Simulation summary

formula  symmetry  case  functional  result  observed
CsRbMnH6  F-43m  on the lattice of CsKMnH6  DFT (PBE)  largest single-site spin moment (m_max) 3.006 Bohr magnetons  -
β-FeSO4  -  -  r2SCAN meta-GGA  largest single-site spin moment (m_max) 3.680 Bohr magnetons  FeSO4 (CrVO4 type, Cmcm): ordered moment = 4.1 μB (for Fe)
Ag2 Ga1 Te4 V1  I-4  -  DFT-LDA  largest single-site spin moment (m_max) 1.720 Bohr magnetons  -
Co1 Ni3 O4  P2/m  [100] axis strained uniaxially by -1.5%  DFT (PBEsol)  largest single-site spin moment (m_max) 2.296 Bohr magnetons; energy relative to the unstrained structure 1.039 meV/atom; applied uniaxial stress (σ > 0 for tension) -2.307 GPa  -
Ba1 Mn3 O12 Sn4  Im-3  -  r2SCAN meta-GGA  largest single-site spin moment (m_max) 4.550 Bohr magnetons  -
Co1 Hg1 O4 V1  Cmcm  -  r2SCAN meta-GGA  largest single-site spin moment (m_max) 2.690 Bohr magnetons  -
F8 Hg3 Ni1  Cmcm  -  r2SCAN meta-GGA  largest single-site spin moment (m_max) 1.760 Bohr magnetons  -
Ag1 Cu1 O4 V2  Cm  -  PBE+U  largest single-site spin moment (m_max) 1.910 Bohr magnetons  -